First-principles data

Task: estimate the LDA result for FeCo2Ga (Fm-3m).
Answer: N(E) within ~0.4 eV of E_F 0.705 states/eV per atom, spin polarization near the Fermi level -34.07 % and maximum local spin moment 2.668 μ_B

Q: What does PBEsol give for Mn replacing Cu (Mn_Cu) in Al7Cu2Hf3 (C2/m, #12) (on 1 of 6 sublattice sites)?
A: The N(E) within ~0.4 eV of E_F is 0.358 states/eV per atom.

Q: What does optB88-vdW give for AlMo5 (C2/m, #12)?
A: The N(E) within ~0.4 eV of E_F is 0.643 states/eV per atom.

Task: estimate the PBEsol result for Fe substituting for Ru in TaRuPd2 (P4/mmm) (1 in 8).
Answer: N(E) within ~0.4 eV of E_F 0.631 states/eV per atom, spin polarization near the Fermi level -15.07 %, total magnetic moment per cell 2.863 μ_B and maximum local spin moment 2.379 μ_B

Q: What does PBEsol give for GaAgSr2 (P2_1/m, #11)?
A: The N(E) within ~0.4 eV of E_F is 0.756 states/eV per atom.

Q: What does r²SCAN give for neutral interstitial Li (Li_i) in PbPtAsO6 (P312, #149) (supercell size: 27 atoms)?
A: The N(E) within ~0.4 eV of E_F is 0.248 states/eV per atom.

Task: estimate the OFR2 result for MoWGeSi3 (Cmcm, #63).
Answer: N(E) within ~0.4 eV of E_F 0.138 states/eV per atom

Task: estimate the rev-vdW-DF2 result for Sb replacing W (Sb_W) (site 2 of 4) in W2STe3 (Pm, #6) (dopant: Sb, 12.5%).
Answer: N(E) within ~0.4 eV of E_F 0.378 states/eV per atom

Q: What does MS1 give for a neutral Pt vacancy (V_Pt) (5-fold site) in Ga7Pt4Sr3 (P-1, #2) (supercell size: 28 atoms)?
A: The N(E) within ~0.4 eV of E_F is 0.426 states/eV per atom.

Task: estimate the PBEsol result for Ca substituting for Sr (9-fold site) in Sr3Cu2O7 (I4/mmm) (1 in 12).
Answer: N(E) within ~0.4 eV of E_F 0.583 states/eV per atom

Q: What does r2SCAN+rVV10 give for In substituting for Pd in PtPdNi6 (P4/mmm) (1 in 4)?
A: The N(E) within ~0.4 eV of E_F is 1.028 states/eV per atom, the spin polarization near the Fermi level is -68.75 %, the total magnetic moment per cell is 20.34 μ_B and the maximum local spin moment is 0.854 μ_B.

Task: estimate the HISS result for BaSr4Zn (P4/mmm).
Answer: N(E) within ~0.4 eV of E_F 1.017 states/eV per atom